Simulation summary

Fr2AgGaF6 (space group Fm-3m), +1.5% equibiaxial strain in (111), other strain components zero
functional: PET-MAD-S 1.6 (machine-learned potential)
strain-induced change in total energy: 2.383 meV atom⁻¹
half-trace of the in-plane stress tensor (compression negative): 1.464 GPa

MgCd2Se3 (space group Cmc21), +2% equibiaxial strain in (001), other strain components zero
functional: DFT-r2SCAN
strain-induced change in total energy: 7.737 meV atom⁻¹
half-trace of the in-plane stress tensor (compression negative): 2.124 GPa

RbInO2 (space group R-3m), +3% uniaxial strain along [0001], other dimensions held
functional: r²SCAN+rVV10
strain-induced change in total energy: 7.141 meV atom⁻¹
axial stress under uniaxial loading (tensile positive): 5.154 GPa

RbTlPdF3Br (space group Pm), +2% equibiaxial strain in (001), other strain components zero
functional: DFT-PBEsol
strain-induced change in total energy: 2.763 meV atom⁻¹
half-trace of the in-plane stress tensor (compression negative): 0.943 GPa